DFT results

LaY2Ni9 [R-3m], (10-11) surface, ending in half a plane of La over Ni | DFT (r2SCAN) | tensile surface stress averaged over directions: 2.7 N/m
InRu2O6(0001) surface [P-3m1], outermost layer In, subsurface 3 O | DFT (r2SCAN) | tensile surface stress averaged over directions: 0.4 N/m
SrSc4O6(130) surface [Cmcm], outermost layer Sr, subsurface half a layer of O and 2 O | DFT (r2SCAN) | tensile surface stress averaged over directions: 2.4 N/m
Ba2PtZn3(001) surface [Fmmm], outermost layer half a layer of Ba, subsurface 2 Zn | DFT (r2SCAN) | tensile surface stress averaged over directions: 0.0 N/m
SrZn2Ge2(101) surface [I4/mmm], outermost layer half a layer of Sr, subsurface Zn | DFT (r2SCAN) | tensile surface stress averaged over directions: 0.9 N/m
Li2CeP2(0001) surface [P-3m1], outermost layer Li, subsurface P | DFT (r2SCAN) | tensile surface stress averaged over directions: 0.3 N/m
Ti2Co3Ga [P-3m1], (10-10) surface, ending in TiCo2Ga over Ti2Co2 | DFT (r2SCAN) | tensile surface stress averaged over directions: 1.9 N/m
NiPt3 [I4/mmm], (101) surface, ending in half a plane of Ni over Pt | DFT (r2SCAN) | tensile surface stress averaged over directions: 1.4 N/m
BaMgSi(001) surface [Pnma], outermost layer Ba, subsurface Si | DFT (r2SCAN) | tensile surface stress averaged over directions: 1.7 N/m
LaZn2Al(010) surface [Cmcm], outermost layer La, subsurface 2 Zn | DFT (r2SCAN) | tensile surface stress averaged over directions: 0.6 N/m
RuGa3(111) surface [P4_2/mnm], outermost layer half a layer of Ga, subsurface Ga | DFT (r2SCAN) | tensile surface stress averaged over directions: 1.4 N/m
Sr2Sb2O2S3 [C2/m], (20-1) surface, ending in S over Sb | DFT (r2SCAN) | tensile surface stress averaged over directions: 0.1 N/m
Na3Ca3GaP4 [P63mc], (11-20) surface, ending in Na (out of NaCaP) over CaP (out of NaCaP) and NaCaGaP2 | DFT (r2SCAN) | tensile surface stress averaged over directions: 0.0 N/m
BaCuScS3(130) surface [Cmcm], outermost layer Cu, subsurface Ba | DFT (r2SCAN) | tensile surface stress averaged over directions: 0.8 N/m
CuMnTeO6 [P42nm], (100) surface, ending in 3 O over CuMnTe | DFT (r2SCAN) | tensile surface stress averaged over directions: 1.6 N/m
CdSn2As2(01-12) surface [R-3m], outermost layer Sn, subsurface As | r2SCAN+rVV10 | tensile surface stress averaged over directions: 0.5 N/m